Within DFT-r2SCAN, K2CmF6 (space group Immm) is found to have an electrons per atom (filled shells, K 3p) of 6.0, a band centre from the valence band top (filled shells, K 3p) of -9.85 eV, an electrons per atom (filled shells, Cm 6d) of 1.1, a band centre from the valence band top (filled shells, Cm 6d) of -3.09 eV, an electrons per atom (filled shells, Cm 5f) of 6.7 and a band centre from the valence band top (filled shells, Cm 5f) of -1.51 eV.